DFT results

## AlN(0001) with 3/4 ML of F (1 ML = one per top-layer Al atom), W atom (bonded to 6 F, and to F of the surface) of intact adsorbed WF6, 1.00 nm⁻² coverage
r²SCAN ΔSCF on r²SCAN+rVV10 geometries results
remark: its lab check passed, but had no case like this; the slab has an unscreened polarization field; the slab's own field lowers the top's lines by roughly 0.55 eV against the substrate's; its calibration, in a metal, may not carry over; a bond of the surface opens; less sure, as electrons probably drifted into a level that the hole pulls down; functionals disagree widely; less sure for a transition metal in a compound
W 4f7/2 binding energy (referenced to the vacuum level of the adsorbate-free surface, calibrated to one measured line): 44.91 eV

## bare (110)-oriented tungsten surface, surface W atom (bonded to 10 W, and to N of the adsorbate; 0.1 Å above the adsorbate-free surface's top heavy atom) beside intact adsorbed SiMe3(NEt2), 0.88 nm⁻² coverage
r²SCAN ΔSCF on r²SCAN+rVV10 geometries results
remark: its lab check passed, but had no case like this
binding energy of the W 4f7/2 photoemission line (zero at the Fermi level, calibrated using one measured line): 31.28 eV
W 4f7/2 core-level shift with respect to the substrate line: -0.12 eV
W 4f7/2 CLS in the initial-state approximation, relative to the substrate peak: 0.07 eV
core-hole screening contribution to the W 4f7/2 BE shift relative to the substrate signal: -0.19 eV

## bare (110)-oriented molybdenum surface, W atom (bonded to 5 Cl, and to 2 Mo of the surface) of intact adsorbed WCl5, 0.89 nm⁻² coverage
PBEsol ΔSCF on r²SCAN+rVV10 geometries results
remark: its lab check passed, but had no case like this; its calibration, in a metal, may not carry over; at best metastable, as a reacted form is lower; less sure for a transition metal in a compound
binding energy of the W 4f7/2 photoemission line (zero at the Fermi level, calibrated using one measured line): 31.66 eV

## bare (111)-oriented copper surface, W atom (bonded to 5 Cl, and to 3 Cu of the surface) of intact adsorbed WCl5, 1.14 nm⁻² coverage
RPBE ΔSCF on r²SCAN+rVV10 geometries results
remark: its lab check passed, but had no case like this; may be in another magnetic state; its calibration, in a metal, may not carry over; less sure for a transition metal in a compound
binding energy of the W 4f7/2 photoemission line (zero at the Fermi level, calibrated using one measured line): 31.62 eV

## amorphous Al2O3 between W(110) electrodes, W atom (bonded to 1 O at 2.12 Å and 10 W at 2.67 to 3.23 Å; in the electrode's outer plane) in a stack
r²SCAN ΔSCF results
remark: atoms' shifts narrowly missed their lab check; one small model of the interface; the stack has a lower, rebuilt form
W 4f7/2 CEBE (zero at EF, scale calibrated to one measured line): 31.21 eV
W 4f core-level shift (CLS) with respect to the mean line inside the electrode: 0.10 eV

## clean Si(100)-p(2×2) with buckled dimers, W atom (in Cl3W; bonded to 3 Cl, and to 4 Si of the surface) of reacted WCl5 (split into Cl3W (on Si) and 2 × Cl (on Si)), 0.85 nm⁻² coverage
r²SCAN ΔSCF on r²SCAN+rVV10 geometries results
remark: its lab check passed, but had no case like this; its calibration, in a metal, may not carry over; other products may be lower; less sure, as electrons probably drifted into a level that the hole pulls down; about the mean of a spin-split line; less sure for a transition metal in a compound
W 4f7/2 binding energy (referenced to the vacuum level of the adsorbate-free surface, calibrated to one measured line): 37.54 eV

## bare (0001)-oriented titanium surface, W atom (in Cl4W; bonded to 4 Cl, and to 5 Ti of the surface) of the adsorbed product of the step WCl5 → WCl4* + Cl*, 0.84 nm⁻² coverage
r²SCAN ΔSCF on r²SCAN+rVV10 geometries results
remark: its lab check passed, but had no case like this; its calibration, in a metal, may not carry over; the product may have lower forms; less sure for a transition metal in a compound
binding energy of the W 4f7/2 photoemission line (zero at the Fermi level, calibrated using one measured line): 31.19 eV

## a-InGaZnO4 functionalized with OH at 6.9 groups/nm², W atom (in C8H19N2OW; bonded to 2 N and O, and to 2 O of the surface) of the adsorbed product of the step O-W(NtBu)2(NMe2)* + H2O → O-W(NtBu)2(OH)* + HNMe2 (earlier: W(NtBu)2(NMe2)2 binds at O-H and loses NMe2 as HNMe2), 0.86 nm⁻² coverage
PBEsol ΔSCF on r²SCAN+rVV10 geometries results
remark: its lab check passed, but had no case like this; one small patch, and a learned potential made the glass; the surface is metastable, as it has a lower form; its calibration, in a metal, may not carry over; the product may have lower forms; less sure for a transition metal in a compound
W 4f7/2 binding energy (referenced to the vacuum level of the adsorbate-free surface, calibrated to one measured line): 38.57 eV

## β-Si3N4(0001) with 6.0 NH2 and 6.0 NH per nm², W atom (in C8H20N3W; bonded to 3 N, and to N of the surface) of the adsorbed product of the step N-W(NtBu)2(NMe2)* + NH3 → N-W(NtBu)2(NH2)* + HNMe2 (earlier: W(NtBu)2(NMe2)2 binds at N-H and loses NMe2 as HNMe2), coverage 0.67 per nm²
HSE06 ΔSCF on r²SCAN+rVV10 geometries results
remark: its lab check passed, but had no case like this; its calibration, in a metal, may not carry over; the product may have lower forms; less sure for a transition metal in a compound
W 4f7/2 binding energy (referenced to the vacuum level of the adsorbate-free surface, calibrated to one measured line): 37.64 eV